Computed values

crystal; system; functional; remark; Bader charge of Ir (ground state) [e]; Bader charge of Ir (with the core hole, counting its charge) [e]
Ir(111) (clean surface); "surface Ir atom (bonded to 9 Ir, and to N of the adsorbate; 0.1 Å above the adsorbate-free surface's top heavy atom; one of 2 alike) beside the adsorbed product of the step NH3 → NH2* + H* (NH3 dissociates at a bond to H), coverage 0.98 per nm²"; r²SCAN on r²SCAN+rVV10 geometries; the product may have lower forms; 0.14; -0.02